{"compound": "Sc3AgIn2", "space_group": "P-3m1, #164", "method": "PET-OMat-S (machine-learned potential)", "G_H [GPa]": 25.49, "Young's modulus (Voigt–Reuss–Hill average) [GPa]": 68.20, "elastic stiffness constant C11 [GPa]": 128.8, "elastic stiffness constant C12 [GPa]": 49.51, "elastic stiffness constant C13 [GPa]": 32.48, "elastic stiffness constant C33 [GPa]": 143.9}
{"compound": "HfVBr6", "space_group": "P-31m", "system": "S substituting for Br, 1 in 18", "method": "r2SCAN+D3(BJ)", "theoretical largest eigenvalue gap in the neighborhood of the Fermi level [eV]": 0.468, "theoretical highest occupied to lowest unoccupied eigenvalue gap [eV]": 0.436}